Calculated properties

We ran r²SCAN+U on triclinic Al7 Mg1 Mo8 O24 [P1] and found that its density is 4.71 g/cc and its formation energy ΔE_cp relative to the most competing phases is 111 meV/atom.

When triclinic Co7 Ni1 Sb2 Sn11 Te11 [P-1] is calculated with r²SCAN, the density is 7.41 g/cc, the cohesive energy of the solid is 3.37 eV/atom and the N(E_F) is 0.268 per eV per atom.

When ScCuSb [R3m] is calculated with r²SCAN, the density is 6.38 g/cc, the formation energy ΔE_cp relative to the most competing phases is 39 meV/atom and the N(E_F) is 0.13 per eV per atom.

We ran r²SCAN on tetragonal Ca1 S5 Si2 [I-42d] and found that its density is 2.34 g/cc, its formation energy ΔE_cp relative to the most competing phases is 57 meV/atom and its cohesive energy of the solid is 4.42 eV/atom.

When CuAlO(OH)2 [P21] is calculated with r²SCAN+D4, the density is 4.11 g/cc and the formation energy ΔE_cp relative to the most competing phases is 122 meV/atom.

When tetragonal Au4 Sn4 Zr3 [I-42m] is calculated with r²SCAN, the density is 9.54 g/cc, the formation energy ΔE_cp relative to the most competing phases is -48 meV/atom and the cohesive energy of the solid is 4.46 eV/atom.

We ran HSE06 on hexagonal Bi1 Dy3 O8 Rb4 [P6_3/mmc] and found that its density is 6.96 g/cc and its formation energy ΔE_cp relative to the most competing phases is 55 meV/atom.

We ran PBEsol on rocksalt potassium fluoride and found that its density is 2.58 g/cc and its formation energy ΔE_cp relative to the most competing phases is -499 meV/atom. Experiment gives it a density of 2.57 g/cm³.

When rhombohedral B10 C10 Li14 Pt5 [R-3m] is calculated with r²SCAN+D4, the density is 6.10 g/cc, the formation energy ΔE_cp relative to the most competing phases is 41 meV/atom and the N(E_F) is 0.13 per eV per atom.

We ran r²SCAN on NaScSnO4 [Pmc21] and found that its density is 4.98 g/cc and its cohesive energy of the solid is 5.39 eV/atom.

We ran r²SCAN+U on LaV15F48 [P-1] and found that its density is 3.65 g/cc and its formation energy ΔE_cp relative to the most competing phases is 22 meV/atom.

We ran r²SCAN on hexagonal iron germanide and found that its density is 7.27 g/cc, its formation energy ΔE_cp relative to the most competing phases is 58 meV/atom, its cohesive energy of the solid is 4.26 eV/atom and its N(E_F) is 0.64 per eV per atom.

When As3Se2 [R-3m] is calculated with vdW-DF-cx, the density is 5.90 g/cc, the formation energy ΔE_cp relative to the most competing phases is 44 meV/atom and the N(E_F) is 0.45 per eV per atom.

When orthorhombic N4 Sn1 Ti1 Zn2 [Pmn2_1] is calculated with r²SCAN+rVV10, the density is 5.82 g/cc, the formation energy ΔE_cp relative to the most competing phases is 14 meV/atom and the cohesive energy of the solid is 4.46 eV/atom.

We ran r²SCAN+rVV10 on Cs2Au [R-3m] and found that its density is 3.97 g/cc, its formation energy ΔE_cp relative to the most competing phases is 51 meV/atom, its cohesive energy of the solid is 1.96 eV/atom and its N(E_F) is 0.73 per eV per atom.

When monoclinic ordered SrSn0.5Si0.5As2 [C2/c] is calculated with r²SCAN, the density is 4.67 g/cc, the formation energy ΔE_cp relative to the most competing phases is 30 meV/atom and the cohesive energy of the solid is 3.62 eV/atom.

We ran r²SCAN on monoclinic Dy9 F11 H4 O15 Y6 [Cm] and found that its density is 7.02 g/cc and its formation energy ΔE_cp relative to the most competing phases is 11 meV/atom.

We ran r²SCAN on orthorhombic Cu1 Ga1 Ge2 Hf2 [Immm] and found that its density is 10.57 g/cc, its cohesive energy of the solid is 5.00 eV/atom and its N(E_F) is 0.394 per eV per atom.

When rhombohedral Cr1 O6 Sc3 [R-3] is calculated with r²SCAN, the density is 4.14 g/cc, the formation energy ΔE_cp relative to the most competing phases is -6 meV/atom and the cohesive energy of the solid is 6.77 eV/atom.

When triclinic Ba2 Mo1 Ni8 O32 Sr2 V7 [P1] is calculated with r²SCAN+U, the density is 4.95 g/cc and the formation energy ΔE_cp relative to the most competing phases is 22 meV/atom.

When tetragonal Lu6 N20 Zr13 [I4/m] is calculated with r²SCAN, the density is 8.51 g/cc, the formation energy ΔE_cp relative to the most competing phases is 16 meV/atom, the cohesive energy of the solid is 6.98 eV/atom and the N(E_F) is 0.27 per eV per atom.

We ran r²SCAN on Zr6Fe9Al2Si [P63/mcm] and found that its density is 6.93 g/cc, its formation energy ΔE_cp relative to the most competing phases is 3 meV/atom, its cohesive energy of the solid is 5.24 eV/atom and its N(E_F) is 0.60 per eV per atom.

When trigonal Co3 Ir2 Pt1 [P3m1] is calculated with r²SCAN, the density is 16.04 g/cc, the formation energy ΔE_cp relative to the most competing phases is 93 meV/atom, the cohesive energy of the solid is 5.67 eV/atom and the N(E_F) is 0.54 per eV per atom.

We ran r²SCAN on monoclinic LaTaO4 (lanthanum tantalate) [P2/c] and found that its density is 7.69 g/cc, its formation energy ΔE_cp relative to the most competing phases is -51 meV/atom and its cohesive energy of the solid is 7.39 eV/atom.